Calculated properties

SrCaSn in Pnma was studied in HSE06 with spin-orbit coupling, where its calculated energy gap equals 0.63 eV.